Simulation summary

r2SCAN meta-GGA predicts that Ag3F4Na in Pmmn, No. 59 has an electron effective mass along c of 0.53 m0, a conduction-band effective mass along a of 0.54 m0 and an effective mass of electrons along the crystallographic b axis of 0.65 m0.

r2SCAN meta-GGA gives CaClO2Tl in P21/m, No. 11 an effective electron mass at 14° to the ab-plane normal of 0.55 m0, an effective mass of electrons along the crystallographic b axis of 0.72 m0 and an electron m* at 14° relative to the a axis of 0.75 m0.

r²SCAN+rVV10 predicts that I2La2Pb in P-3m1, No. 164 has an ab-plane effective electron mass of 0.30 m0 and an electron effective mass along c of 0.81 m0.

r²SCAN+rVV10 predicts that C6H7NS in P-1 has an electron effective mass m* along a direction tilted 19° from the reciprocal axis a* of 2.7 m0, an electron effective mass along an axis tilted 5 degrees from [01−1] of 5.0 m0 and an electron effective mass along an axis tilted 13 degrees from [111] of 7.5 m0.

r2SCAN meta-GGA gives Cu2InO4Y in P-3m1, No. 164 an ab-plane effective electron mass of 0.42 m0 and an electron effective mass along c of 1.4 m0.

r2SCAN meta-GGA predicts that K3YV2O8 in P-3m1 has an ab-plane effective electron mass of 1.5 m0 and an electron effective mass along c of 3.7 m0.

r²SCAN+U gives BaSrMnO4 in I4mm an ab-plane effective electron mass of 0.29 m0.

r²SCAN+rVV10 gives C8H6Mn2O6S3 in P21/m, No. 11 an effective mass of electrons along the crystallographic b axis of 0.69 m0.

r²SCAN+U gives Fe15O16 in P1, No. 1 an effective electron mass along a direction 2° from [010] of 4.3 m0 and an electron effective mass m* along a direction tilted 2° from the reciprocal axis a* of 6.7 m0.

r²SCAN+U gives CoGaMgO4 in P4122, No. 91 an ab-plane effective electron mass of 1.1 m0 and an electron effective mass along c of 22 m0.

r²SCAN+rVV10 predicts that C12H10CuN2O6 in Cc, No. 9 has an electron effective mass me* at 9° from c of 14 m0, an electron effective mass m* along a direction tilted 9° from the reciprocal axis a* of 22 m0 and an effective mass of electrons along the crystallographic b axis of 39 m0.

r²SCAN+U gives CuMn2O12P3 in P-1, No. 2 an electron effective mass along an axis tilted 12 degrees from [10−1] of 6.2 m0 and an electron effective mass along an axis tilted 11 degrees from [101] of 24 m0.

r²SCAN+U gives Ba2BiCoO5 in Cmc21, No. 36 a conduction-band effective mass along a of 43 m0 and an electron effective mass along c of 48 m0.

r²SCAN+U predicts that BaF7W in P21/m, No. 11 has an electron effective mass along an axis tilted 12 degrees from [10−1] of 4.8 m0, an effective mass of electrons along the crystallographic b axis of 8.2 m0 and an electron effective mass m* along a direction tilted 23° from the reciprocal axis a* of 14 m0.

r²SCAN+rVV10 gives C28H40O2 in P-1 an electron m* at 2° relative to the a axis of 5.1 m0 and an electron effective mass at 2° from the normal to the ac plane of 25 m0.

r2SCAN meta-GGA predicts that Cr5S8Zn in I-4m2, No. 119 has an ab-plane effective electron mass of 2.2 m0 and an electron effective mass along c of 0.70 m0.

r²SCAN+rVV10 gives C20H20N4O6S2 in P-1 an electron effective mass m* along a direction tilted 22° from the reciprocal axis a* of 3.1 m0, an electron effective mass along an axis tilted 13 degrees from [1−1−1] of 7.3 m0 and an electron effective mass along an axis tilted 17 degrees from [01−1] of 12 m0.

r²SCAN+rVV10 predicts that Ag3P4S12Tl5 in C2/c, No. 15 has an electron effective mass me* at 15° from c of 0.68 m0, an electron effective mass m* along a direction tilted 15° from the reciprocal axis a* of 1.4 m0 and an effective mass of electrons along the crystallographic b axis of 2.0 m0.

r²SCAN+rVV10 gives C15H14CuIN6O2 in P-1, No. 2 an electron effective mass m* along a direction tilted 12° from the reciprocal axis a* of 5.1 m0, an electron effective mass along an axis tilted 14 degrees from [011] of 12 m0 and an electron effective mass along an axis tilted 10 degrees from [01−1] of 28 m0.

r²SCAN+rVV10 predicts that Br5Li3Tl2 in C2/m, No. 12 has an effective mass of electrons along the crystallographic b axis of 0.48 m0, an electron m* at 7° relative to the a axis of 0.67 m0 and an effective electron mass at 7° to the ab-plane normal of 0.89 m0.

r²SCAN+rVV10 predicts that AgKPS3 in C2/m, No. 12 has an effective mass of electrons along the crystallographic b axis of 0.24 m0, an electron effective mass me* at 5° from c of 0.32 m0 and an electron effective mass m* along a direction tilted 5° from the reciprocal axis a* of 3.1 m0.

r²SCAN+rVV10 gives GeS2Sn in Pmc21, No. 26 an electron effective mass along c of 0.33 m0, an effective mass of electrons along the crystallographic b axis of 0.35 m0 and a conduction-band effective mass along a of 0.63 m0.

r2SCAN meta-GGA gives Ag2Cl6LiSb in R3, No. 146 an ab-plane effective electron mass of 1.1 m0 and an electron effective mass along c of 4.0 m0.

r2SCAN meta-GGA gives triclinic B2Mg2O5 an electron effective mass m* along a direction tilted 18° from the reciprocal axis a* of 0.38 m0, an electron effective mass me* at 36° from c of 0.53 m0 and an electron effective mass at 32° from the normal to the ac plane of 0.60 m0.